Computed values

Ba<sub>2</sub>Ti<sub>4</sub>O<sub>9</sub>F<sub>2</sub> (space group No. 12), O<sub>i</sub> | r2SCAN with HSE06 band edges (remark: further charges may be stable) | charge-state transition level (3+/0) referenced to the VBM 0.86 eV | charge-state transition level (3+/0) under the CBM 3.25 eV | charge-state transition level (0/2-) referenced to the VBM 2.51 eV | charge-state transition level (0/2-) under the CBM 1.60 eV
Ti2Pd2AlSb (space group I-42d), Ge on Sb's site, in the growth that favours it most | r2SCAN with HSE06 band edges | midgap formation energy 1.04 eV
Sr2CaO3 (space group P-3m1), (21-32) surface, ending in Sr2CaO3 over Sr2CaO3 | r2SCAN | occupied surface-state level above the bulk VBM 0.26 eV | E<sub>CBM</sub> − E<sub>SS</sub> (lowest unoccupied surface state) 0.68 eV | direction-averaged surface stress (tensile positive) 0.7 N/m
zinc-blende SiGe (space group F-43m), interstitial F, an ordered alloy | HSE06 (remark: F_i(+1) can rearrange into a lower defect; F_i can rearrange into a lower defect) | μ<sub>spin</sub>(q = +1) 0 μ_B
intermetallic Y<sub>10</sub>IrAl<sub>3</sub> (space group No. 194), neutral V<sub>Al</sub>, aluminum-rich environment | r2SCAN | defect formation enthalpy ΔH<sub>f</sub> 1.7 eV
sapphire (Al<sub>2</sub>O<sub>3</sub>), Zr<sub>Al</sub> | HSE06 | charge-state transition level (+/0) referenced to the VBM 6.14 eV | donor ionization energy (+/0) 1.96 eV | acceptor ionization energy (0/-) 7.37 eV | charge-state transition level (0/-) under the CBM 0.73 eV | charge-state transition level (-/2-) referenced to the VBM 8.04 eV | charge-state transition level (-/2-) under the CBM 0.05 eV
bixbyite Y<sub>2</sub>O<sub>3</sub>, He hopping between interstitial positions, neutral | r2SCAN | 3D migration energy barrier E<sub>m</sub> 0.85 eV
alpha-Li<sub>3</sub>AlF<sub>6</sub>, F<sub>i</sub> | r2SCAN with HSE06 band edges | charge-state transition level (+/0) referenced to the VBM 1.51 eV | donor ionization energy (+/0) 9.18 eV | acceptor ionization energy (0/-) 2.94 eV | charge-state transition level (0/-) under the CBM 7.76 eV
La2SiO5 (space group C2/c), (10-1) surface, ending in half a plane of O over O | r2SCAN | occupied surface-state level above the bulk VBM 0.46 eV | E<sub>CBM</sub> − E<sub>SS</sub> (lowest unoccupied surface state) 0.43 eV | direction-averaged surface stress (tensile positive) 0.2 N/m
wurtz-stannite AgCd<sub>2</sub>GaSe<sub>4</sub> (space group No. 31), (010) slab, top layer Se, then Ag | r2SCAN+rVV10 | direction-averaged surface stress (tensile positive) 0.4 N/m
intermetallic Zr<sub>2</sub>Cr<sub>3</sub>Mn (space group No. 12), (20-1) slab, top layer half a plane of Cr, then Zr | r2SCAN | vacuum work function 3.2 eV
K<sub>3</sub>ErSi<sub>3</sub>O<sub>8</sub>(OH)<sub>2</sub> (space group No. 62), Si<sub>i</sub>, in the growth regime where the defect forms most readily | r2SCAN with HSE06 band edges (remark: further charges may be stable) | midgap formation energy 7.46 eV
intermetallic HoCoGa (space group No. 62), (100) slab, top layer Ho, then Co | r2SCAN | change in distance of the outermost Ho atoms from the slab midplane on relaxation -0.22 Å
GeSiS<sub>4</sub> (space group No. 82), Ge<sub>i</sub> | r2SCAN with HSE06 band edges (remark: further charges may be stable) | charge-state transition level (2+/0) referenced to the VBM 1.95 eV | charge-state transition level (2+/0) under the CBM 1.63 eV | charge-state transition level (0/2-) referenced to the VBM 2.79 eV | charge-state transition level (0/2-) under the CBM 0.79 eV
SnGeSe<sub>2</sub> (space group No. 26) | r2SCAN+rVV10 | monolayer thickness excluding van der Waals radii 2.77 Å | d<sub>interlayer</sub> (bulk) 5.59 Å | shortest interatomic distance between layers 3.37 Å
Y<sub>2</sub>OS<sub>2</sub> (space group No. 14), V<sub>Y</sub>, atomic position 4e: 0.08, 0.14, 0.32 | r2SCAN with HSE06 band edges (remark: further charges may be stable) | unpaired electron number in the q = +3 state 0.00 | unpaired electron number in the q = +1 state 0.00 | unpaired electron number in the q = -2 state 1 | unpaired electron number in the q = -3 state 0.00